HSE06 run on near-interface Ga vacancy, SiO₂ on the polar faces of Al₀.₂₅Ga₀.₇₅N, d = 3.9 Å from interface 2 into Al₀.₂₅Ga₀.₇₅N, (0001̄) N-face of Al₀.₂₅Ga₀.₇₅N abutting SiO₂, NN: 4 N (remark: one site in one model; a broken-symmetry spin state; this method missed its lab check) finished: effective correlation energy U (charge 0) = 0.56 eV
r²SCAN run on amorphous multicomponent oxide with In, Ga and Zn cations in a mole ratio of 1:4:1, O atom (bonded to 3 Ga; 3.02 Å from the defect) at an O vacancy holding one H (charge -1; as H on metal; the missing O was bonded to 3 Ga; nearest metals Ga at 1.5 Å, Ga at 2.1 Å, Ga at 2.4 Å, Ga at 3.7 Å and Ga at 3.8 Å) (remark: not checked against measurements; a learned potential made the glass; metals trap two of the electrons, and in HSE06 such forms are almost never as stable as charge +1; without the cell's charged background, about 0.2 eV higher per unit of positive charge; with the core hole its sign may differ) finished: initial-state O 1s binding-energy shift (relative to its element's mean in the defect-free film) = -0.20 eV, initial-state O 1s binding-energy shift (relative to the same atom without the defect) = 0.15 eV
HSE06 run on alpha-BeO, (Na(Be) + V(Be)) complex, lowest-energy structure on the migration pathway (remark: the pair may not be bound; not checked against measurements) finished: lowest principal value of the elastic dipole (positive if it expands the crystal) (charge -3, Fermi level at the valence band top) = 14.7 eV, middle principal value of the elastic dipole (positive if it expands the crystal) (charge -3, Fermi level at the valence band top) = 34.2 eV, highest principal value of the elastic dipole (positive if it expands the crystal) (charge -3, Fermi level at the valence band top) = 34.9 eV
r²SCAN run on 2H-WS2 [P63/mmc], N on S's site next to N on S's site, 2H polytype, at the measured lattice, charge 0, Cs symmetry, local vibrational mode: the 2nd highest of 8, shared by the defect's N and N finished: share of the mode's kinetic energy (on one of the defect's two N) = 0.52, share of the mode's kinetic energy (on the other of the defect's two N) = 0.45, angle of the motion from the c axis (for one of the defect's two N) = 71 degrees
DD-PBE0 on HSE06 geometries run on baddeleyite-type HfO₂, (S(O) + Si(Hf)) complex, charge -1, spin 1/2, on the O site with 4 Hf at a mean 2.20 Å, about C1 symmetry, nucleus: O with 4 Hf at 2.13 to 2.34 Å, 5.01 Å from the atom with the most spin (remark: this charge is never the stable one) finished: isotropic ¹⁷O hyperfine coupling a = -7.86 MHz, axial ¹⁷O hyperfine coupling b (A∥ = a + 2b) = -1.61 MHz, quadrupole coupling eQVzz/h of ¹⁷O = -0.79 MHz, net spin on the atom (in its Voronoi cell) = 0.018 electrons
HSE06 run on interstitial O near the HfO₂/GaN(0001) interface, 4.4 Å into amorphous HfO₂ from interface 2 (N face, (0001̄), of GaN against HfO₂), bonded to 3 Hf + 1 O at charge 0 and to 4 Hf at charge -2 (remark: one site in one model; shallow levels aren't counted; includes a wider rearrangement of the stack) finished: stable charge with the Fermi level at the VBM of GaN = 0.00 e, stable charge with the Fermi level at the CBM of GaN = -2 e
RPBE//r2SCAN+rVV10 run on α-cristobalite SiO₂(101) with single silanols (one OH per surface Si) at 4.9 per nm², reaction O-Zr(C5H5)(NMe2)2* + O3 → O-Zr(C5H5)(NMe2)(NMeCH2-OOOH)* (oxidant's insertion; following O-H* + ZrCp(NMe2)3 → O-Zr(C5H5)(NMe2)2* + HNMe2; the grafted Zr is bonded to one O of the surface), A = 1.63 nm² per surface cell (remark: not checked against measurements; a higher saddle may lie on the way; a lower path may exist; an electron probably moves on adsorption; one determinant describes ozone poorly; the surface has already gained unpaired spins) finished: activation barrier (from the adsorbed state) = -0.12 eV, overall barrier (largest rise from any state to a later one) = 0.00 eV
HSE06 on r2SCAN geometries run on amorphous In-Ga-O with In:Ga = 1:2, In atom (bonded to 6 O; 3.82 Å from the defect) at an O vacancy (charge 0; the missing O was bonded to 1 In and 2 Ga; nearest metals In at 1.7 Å, Ga at 1.8 Å, Ga at 2.8 Å, Ga at 3.1 Å and In at 3.3 Å) (remark: such values missed their lab check, which had only other elements; a learned potential made the glass; includes a lasting rearrangement of the glass) finished: quadrupole coupling C_Q of ¹¹⁵In = -314 MHz
r2SCAN+rVV10 run on amorphous InGaZnO4, reaction Ga-O + HBr → Ga-Br + H-O of one molecule with one Ga-O bond, at one 1.84 Å bond picked as typical, with the attacked Ga bonded to 4 O, and the leaving O to 2 Ga and 1 Zn at angles of 115° and 122° to the bond, in the product (remark: a learned potential made the glass; other bonds change too; the molecule splits at another bond first; the attacked bond doesn't fully break) finished: Bader charge of the attacked Ga = 1.91 e, Bader charge of the leaving O = -1.29 e, Bader charge of the molecule's Br = -0.57 e, Bader charge of the transferred H = 0.63 e
r2SCAN ΔSCF on r2SCAN+rVV10 geometries run on TiN(111), with a full layer of NH in the places of the next N, I atom (bonded to Hf; accepting an H bond from N; one of 4 alike) of intact adsorbed HfI4, coverage 1.08 per nm² (remark: its lab check passed, but had no case like this; an idealized termination) finished: core-level I 3d5/2 binding energy (from the Fermi level, calibrated to one measured line) = 618.60 eV
LAK on r2SCAN geometries run on amorphous multicomponent oxide with In, Ga and Zn cations in a mole ratio of 3:1:1, O atom (neighbours Ga at 1.88 Å (which has 4 O), Zn at 2.14 Å (4 O), In at 2.14 Å (5 O), In at 2.18 Å (6 O); 2.6 Å from the defect) at an O vacancy (charge 0; the missing O was bonded to 2 In and 2 Zn; nearest metals Zn at 1.4 Å, Zn at 1.5 Å, In at 2.4 Å, In at 2.6 Å and Zn at 3.6 Å) (remark: such values missed their lab check; a learned potential made the glass) finished: quadrupole coupling C_Q of ¹⁷O = 2.98 MHz, field-gradient asymmetry η = 0.70
RPBE//rev-vdW-DF2 run on SiCl₄* → SiCl₃* + Cl* on Ni-precovered, Si-terminated NiSi₂(111) (15.6 Ni/nm²), in-plane cell area 1.15 nm² (remark: not checked against measurements) finished: reaction energy (each species adsorbed separately) = -0.96 eV
ωB97M-V/SMD//B3LYP-D4 run on the aqueous cleavage of the Sn-O bond of Sn(OH)F2-OSn(OH)3 (a cluster model of SnO2) by water, 3 further explicit waters, in pure water, hydrolysis (remark: this method missed its lab check; the metal has fewer neighbors than in many solids, so may react far more easily than its film; the metal may hold too few waters; ωB97M-V's barriers on metals are below measured ones; forms with a further bridge, which can be much lower, were left out) finished: Gibbs energy barrier at 25 °C (largest rise from the reactants or any minimum reached first) = 51.3 kJ/mol, log10 of the Eyring rate per bond in s⁻¹ (25 °C, in pure water) = 3.8
RPBE//rev-vdW-DF2 run on surface decomposition of SiCl₃I* to SiCl₃* + I* on the Si termination of Mo₅Si₃(110) (remark: the reactant is unbound in this method, so this means little) finished: activation barrier from the adsorbed reactant = 0.13 eV
r2SCAN-D4/SMD//B3LYP-D4 with no outer waters run on reaction [Sn(CH₃N₅)(OH)(H₂O)₂]⁺ + CH₂N₅⁻ ⇌ [Sn(CH₂N₅)(CH₃N₅)(OH)] + 2 H₂O in aqueous solution, ligand, in any protonation state: 5-aminotetrazolate (remark: the same calculation in ωB97M-V/SMD missed its lab check; the method's mean absolute error on like measurements is 10.1 log units) finished: log10 of the binding constant at 25 °C = 6.1
r²SCAN run on amorphous In-Zn-O with In:Zn = 1:5, H atom (of a hydroxyl; nearest O at 0.995 and 1.79 Å; its O has Zn at 2.07 Å (which has 4 O), In at 2.15 Å (5 O), In at 2.35 Å (6 O)) at an O vacancy holding two H (charge +2; as one H on metal and a hydroxyl; the missing O was bonded to 2 In and 2 Zn; nearest metals Zn at 1.8 Å, In at 2.4 Å, In at 2.4 Å, Zn at 2.8 Å and Zn at 3.6 Å) (remark: such values missed their lab check, which had only other elements; a learned potential made the glass) finished: quadrupole coupling C_Q of ²H = 0.205 MHz, field-gradient asymmetry η = 0.05
HSE06 ΔSCF on r2SCAN+rVV10 geometries run on pristine Cu₂O(111), C atom (bonded to 3 F and C; one of 2 alike) of intact adsorbed hexafluoroacetylacetone (enol), coverage 0.81 × 10¹⁴ cm⁻² (remark: its lab check passed, but had no case like this; another termination may be more stable; the surface is metastable, as it has a lower form; includes a rearrangement of the slab; at best metastable, as a reacted form is lower; less sure, as electrons probably drifted into a level that the hole pulls down) finished: core-level C 1s binding energy (from the vacuum level of the adsorbate-free surface, calibrated to one measured line) = 297.15 eV
r²SCAN run on AlAs [F-43m], in shear on (111) along [-1-12], other stresses relaxed (remark: not checked against measurements; approximate; only a few wavevectors were tested) finished: true stress at the first instability (an elastic one) = 12.1 GPa, engineering shear strain at the first instability = 28.5 %
r2SCAN-D4//ωB97X-D3(BJ) run on gas-phase dissociative ionization e⁻ + BMe2(SMe) → BMe2 + SMe⁺ (rearranged) + 2 e⁻ (remark: not checked against measurements) finished: thermochemical threshold energy at 0 K = 12.33 eV
optB86b-vdW on r2SCAN geometries run on HfN [Fm3̄m], In diffusing by the vacancy mechanism, substitutional on the N site, paired with V_N (remark: not checked against measurements) finished: solute-vacancy binding energy (positive if they attract) = 0.32 eV
ωB97M-V/SMD//B3LYP-D4 run on reaction of H₃PO₄ with Si(OH)₂F–OSi(OH)₃ (model compound for SiO₂) that cleaves the Si–O linkage in aqueous solution, etchant at 1 mol/L, no additional explicit waters, associative path (remark: this method missed its lab check; the change with temperature is unreliable) finished: Gibbs energy barrier at 80 °C (largest rise from the reactants or any minimum reached first) = 72.3 kJ/mol, log10 of the Eyring rate per bond in s⁻¹ (80 °C, 1 mol/L of etchant) = 2.2, Gibbs energy barrier at 160 °C (largest rise from the reactants or any minimum reached first) = 88.9 kJ/mol, log10 of the Eyring rate per bond in s⁻¹ (160 °C, 1 mol/L of etchant) = 2.2
HISS run on cubic Y2O3 [Ia-3], vacancy of Y, on the Y site with 6 O neighbours at a mean 2.28 Å, net spin 3 μB at charge +2 and 2 μB at charge +1 (remark: the spin is unsure; such values missed their lab check) finished: vertical emission energy if radiative (electron capture at charge +2) = 3.67 eV
rev-vdW-DF2 run on reaction Al(CH3)2Cl* → Al(CH3)Cl* + CH3* on Al-terminated γ-TiAl(110) precovered with 6.6 I per nm², in-plane cell area 1.37 nm² (remark: the saddle has no imaginary mode on a rigid slab; the surface itself rearranges; the layer rearranges into a higher form than its reference, and a lower one may exist; may include a further rebuilding of the surface) finished: Al-C distance in the transition state (breaking bond) = 2.43 Å, net Bader charge on the adsorbate in the transition state = -1.04 e, zero-point correction to the forward barrier = 0.02 eV
r²SCAN run on ordered Hf₀.₅Zr₀.₅O₂ [Pc], (Al(Zr) + Ti(Hf)) complex, ordered alloy, lowest-energy configuration for each charge state (remark: the pair may not be bound; not checked against measurements) finished: relaxation volume (charge -3, Fermi level at the valence band top) = 2.3 Å³, relaxation volume (charge -3, Fermi level at the conduction band bottom) = -4.0 Å³
PBEsol run on wurtzite Zn₀.₆₇Mg₀.₃₃O:Sc with 8.33% cation-site substitution and 4.17% of cation sites vacant for charge compensation, zero stress, single Zn₂₆Mg₁₆Sc₄O₄₈ SQS, homogeneous polarization switching via the nonpolar h-BN-like phase (remark: not checked against measurements) finished: switching barrier = 19.1 meV per formula unit, energy of the reversed state relative to the start, with the dopants left in place = 12.5 meV per formula unit
HSE06 on r2SCAN geometries run on am-Ga₂O₃, Ga atom (bonded to 4 O; 3.68 Å from the defect) at an O vacancy holding two H (charge 0; as two H on metals; the missing O was bonded to 3 Ga; nearest metals Ga at 1.7 Å, Ga at 2.1 Å, Ga at 2.9 Å, Ga at 3.2 Å and Ga at 3.5 Å) (remark: such values missed their lab check; a learned potential made the glass) finished: quadrupole coupling C_Q of ⁷¹Ga = -26.6 MHz
HSE06//r2SCAN+rVV10 run on rearranged form of fluorinated α-Al2O3(1-102), with terminal F and bridging F, after replacing 3.3 O per nm² by 2 F each, removal of one surface atom as AlF3(g), 1.22 nm² cell (remark: not checked against measurements; a rebuilt layer, which a real surface needn't reach; an upper bound) finished: removal energy (at the easiest site found, with any ligands taken from the surface) = 2.85 eV
RPBE//rev-vdW-DF2 run on the reaction HCOOH* → HCO* + OH* on Mo(110) precovered with 1.7 (CH3)3CN per nm², 1.75 nm² cell finished: activation barrier from the adsorbed reactant = 0.30 eV, reverse activation barrier from the separately adsorbed products = 1.76 eV
LDA on r2SCAN+rVV10 geometries run on a shorted capacitor of polar (Pca21) Hf0.5Zr0.5O2 (001) between W(110) electrodes, 8 cation planes thick, ordered alloy, bcc W strained to fit the film, single domain, polarization counted from cubic fluorite, with Si in place of all the outermost cations at its top interface, polarized away from the top interface (remark: the same calculation in HSE06 missed its lab check; an interface reacted) finished: electron barrier (interface that the polarization points away from) = 1.57 eV
r2SCAN with HSE06 band edges run on ordered AlSb₀.₁₂₅As₀.₈₇₅ [F4̄3m], Pb(Al), ordered-alloy host, Wyckoff position 16e, coordinated by 4 As atoms (mean bond length 2.48 Å), growth limit most favourable to the defect, Δμ(Pb) = -0.1 eV, Δμ(Al) = -0.54 eV vs. the elemental phases (remark: not checked against measurements) finished: formation energy with Fermi level at valence band top (charge +1) = 0.49 eV, formation energy with Fermi level at valence band top (charge 0) = 1.64 eV, formation energy with Fermi level at valence band top (charge -1) = 3.29 eV, formation energy with Fermi level in mid gap = 1.32 eV
binary-encounter-Bethe (BEB) theory on G0W0 levels//ωB97X-D3(BJ) run on gaseous RhCl(CO)3, name: tricarbonylchlororhodium (remark: not checked against measurements) finished: peak total electron-impact ionization cross section = 18.2 Å², electron energy at the peak of the ionization cross section = 83 eV
DD-PBE0 run on H interstitial in amorphous In-Ga-Sn-Zn-O with atomic ratio In:Ga:Sn:Zn = 2:1:1:2 (remark: a learned potential made the glass; not checked against measurements; some of its traps are shallow in r2SCAN, and may ionise in a larger cell) finished: standard deviation over samples of the transition level (+1/-1, between each charge's most stable site) = 0.22 eV